DFT results

With hybrid DFT (HSE06), we obtain for the Hᵢ–S_Si complex in c-Si (charge 0, spin 1/2, about C3v symmetry, nucleus: S with 3 Si at 2.33 to 2.34 Å, part of the defect, 2.33 Å from the atom with the most spin) (remark: the cell is far too small for this state; the isotropic part lacks core polarization) a smallest-magnitude principal value of the ³³S hyperfine tensor of 169 MHz, an intermediate-magnitude principal value of the ³³S hyperfine tensor of 169 MHz and a largest-magnitude principal value of the ³³S hyperfine tensor of 178 MHz.